{"formula": "Au2 Pd1 Zn1", "sg": "I4/mmm", "xc": "r2SCAN", "shear modulus μ [GPa]": 26.0, "E-modulus [GPa]": 73.7, "Poisson coefficient": 0.42, "crystallographic density Dx [g/cm3]": 14.7, "bulk modulus [GPa]": 149, "universal anisotropy index (5G_V/GR + KV/KR − 6)": 1.6}
{"formula": "C₂₂H₁₂MnO₈", "sg": "P1̄", "xc": "r²SCAN+rVV10", "shear modulus μ [GPa]": 15.8, "E-modulus [GPa]": 41.5, "Poisson coefficient": 0.32, "crystallographic density Dx [g/cm3]": 1.85, "bulk modulus [GPa]": 22.8, "universal anisotropy index (5G_V/GR + KV/KR − 6)": 10}
{"formula": "TiAuGaAl", "sg": "Pmmm", "xc": "r2SCAN", "shear modulus μ [GPa]": 62.6, "E-modulus [GPa]": 163, "Poisson coefficient": 0.30, "crystallographic density Dx [g/cm3]": 8.99, "bulk modulus [GPa]": 134, "universal anisotropy index (5G_V/GR + KV/KR − 6)": 0.13}
{"formula": "C₇H₆CdN₄S₂", "sg": "P2₁/c", "xc": "r²SCAN+rVV10", "shear modulus μ [GPa]": 8.2, "E-modulus [GPa]": 21.2, "Poisson coefficient": 0.30, "crystallographic density Dx [g/cm3]": 2.12, "bulk modulus [GPa]": 16.4, "universal anisotropy index (5G_V/GR + KV/KR − 6)": 2.0}